Calculated properties

According to r²SCAN+rVV10, Sn(100) on Al2O3(11−20) (corundum structure) has an interfacial spacing d of 2.54 Å.